Calculated properties

formula, symmetry, system, method, result
BaZnAlSi2, I-4m2, -, DFT (PBEsol), in-plane ρλ product 17.95 10⁻¹⁶ Ω m²; c-axis resistivity–mean free path product 10.46 10⁻¹⁶ Ω m²; Poisson's ratio (Hill) 0.303; isotropic aggregate V_P 4.791 km s⁻¹; polycrystalline shear wave velocity 2.546 km s⁻¹; Debye temperature Θ_D from the average sound velocity 310.7 K
AuGa₂La, No. 166, -, vdW-DF2, in-plane ρλ product 14.62 10⁻¹⁶ Ω m²; c-axis resistivity–mean free path product 21.94 10⁻¹⁶ Ω m²
IrPd, No. 166, -, rSCAN, in-plane ρλ product 4.811 10⁻¹⁶ Ω m²; c-axis resistivity–mean free path product 4.475 10⁻¹⁶ Ω m²
AuHfTi, No. 129, -, DFT (PBEsol), in-plane ρλ product 8.472 10⁻¹⁶ Ω m²; c-axis resistivity–mean free path product 20.92 10⁻¹⁶ Ω m²; Poisson's ratio (Hill) 0.312; isotropic aggregate V_P 3.997 km s⁻¹; polycrystalline shear wave velocity 2.087 km s⁻¹; Debye temperature Θ_D from the average sound velocity 264.4 K
AlAuSr₂, No. 160, -, DFT (PBEsol), in-plane ρλ product 18.40 10⁻¹⁶ Ω m²; c-axis resistivity–mean free path product 21.42 10⁻¹⁶ Ω m²; Poisson's ratio (Hill) 0.314; isotropic aggregate V_P 2.701 km s⁻¹; polycrystalline shear wave velocity 1.407 km s⁻¹; Debye temperature Θ_D from the average sound velocity 144.1 K
Be₂Zr, No. 191, -, r2SCAN meta-GGA, in-plane ρλ product 12.48 10⁻¹⁶ Ω m²; c-axis resistivity–mean free path product 6.737 10⁻¹⁶ Ω m²
MoNi₃Zn₂, No. 123, -, DFT (PBEsol), in-plane ρλ product 9.196 10⁻¹⁶ Ω m²; c-axis resistivity–mean free path product 11.13 10⁻¹⁶ Ω m²; Poisson's ratio (Hill) 0.305; isotropic aggregate V_P 5.784 km s⁻¹; polycrystalline shear wave velocity 3.062 km s⁻¹; Debye temperature Θ_D from the average sound velocity 446.4 K
IrNiRu, No. 107, fixed RuNiCu cell, r2SCAN meta-GGA, in-plane ρλ product 4.062 10⁻¹⁶ Ω m²; c-axis resistivity–mean free path product 5.326 10⁻¹⁶ Ω m²
MoRh, No. 187, -, optB88-vdW, in-plane ρλ product 6.002 10⁻¹⁶ Ω m²; c-axis resistivity–mean free path product 5.822 10⁻¹⁶ Ω m²
GePd₃Sr₂, No. 166, -, DFT (PBEsol), in-plane ρλ product 21.22 10⁻¹⁶ Ω m²; c-axis resistivity–mean free path product 9.991 10⁻¹⁶ Ω m²; Poisson's ratio (Hill) 0.357; isotropic aggregate V_P 3.976 km s⁻¹; polycrystalline shear wave velocity 1.877 km s⁻¹; Debye temperature Θ_D from the average sound velocity 232.9 K
LaNRu₂Si₂, No. 139, -, DFT (PBEsol), in-plane ρλ product 27.26 10⁻¹⁶ Ω m²; c-axis resistivity–mean free path product 32.90 10⁻¹⁶ Ω m²; Poisson's ratio (Hill) 0.341; isotropic aggregate V_P 6.118 km s⁻¹; polycrystalline shear wave velocity 3.003 km s⁻¹; Debye temperature Θ_D from the average sound velocity 400.2 K
InMgPdTi, No. 99, fixed MgTiCuIn cell, DFT (PBEsol), in-plane ρλ product 13.92 10⁻¹⁶ Ω m²; c-axis resistivity–mean free path product 9.055 10⁻¹⁶ Ω m²
LaYAgAl, P4mm, on the lattice of LaYAgZn, DFT (PBEsol), in-plane ρλ product 16.30 10⁻¹⁶ Ω m²; c-axis resistivity–mean free path product 21.46 10⁻¹⁶ Ω m²
Lu3Zn2Ga, P4/mmm, -, DFT (PBEsol), in-plane ρλ product 13.03 10⁻¹⁶ Ω m²; c-axis resistivity–mean free path product 16.30 10⁻¹⁶ Ω m²; Poisson's ratio (Hill) 0.273; isotropic aggregate V_P 3.616 km s⁻¹; polycrystalline shear wave velocity 2.020 km s⁻¹; Debye temperature Θ_D from the average sound velocity 245.8 K
ZrNbIn, I4mm, -, r2SCAN meta-GGA, in-plane ρλ product 12.88 10⁻¹⁶ Ω m²; c-axis resistivity–mean free path product 17.22 10⁻¹⁶ Ω m²
BaPdSn2, R-3m, -, r2SCAN meta-GGA, in-plane ρλ product 18.40 10⁻¹⁶ Ω m²; c-axis resistivity–mean free path product 40.91 10⁻¹⁶ Ω m²